First-principles data

orthorhombic W2TiMoS8 (Pmm2), neutral H interstitial defect (H_i), 24-atom host supercell; r²SCAN+D3(BJ); largest shift of a host atom 0.044 Å
tetragonal Ca2Mg5As3N2 (I4/mmm), neutral C interstitial defect (C_i), 24-atom host supercell; r2SCAN; largest shift of a host atom 0.534 Å